DFT-r2SCAN predicts that hexagonal Ti4AlSnC2 in P-6m2 has a compression modulus of 147 GPa.
DFT-r2SCAN predicts that rhombohedral InTaF6 in R-3m has a hull distance of 6 meV/atom, an atomisation energy per atom of 5.08 eV atom⁻¹, a calculated density of 5.03 g/cc and a formation energy with SOC of -3.122 eV atom⁻¹.
DFT-r2SCAN predicts that trigonal LaSnSbO6 in P312 has a bandgap pressure coefficient αP of 44.2 meV/GPa, a calculated bandgap volume deformation potential αV of -5.95 eV, a calculated hydrostatic deformation potential of the lowest direct gap (dE/d ln V) of -5.37 eV and an incompressibility K of 135 GPa.
r2SCAN+rVV10 predicts that rhombohedral Bi3As in R3m has an ε″ (interband, 0.5 eV) of 90, an ε″ (interband, 0.75 eV) of 64, an ε″ (interband, 1 eV) of 55, an ε″ (interband, 1.25 eV) of 59, an ε″ (interband, 1.5 eV) of 55 and an ε″ (interband, 2 eV) of 48.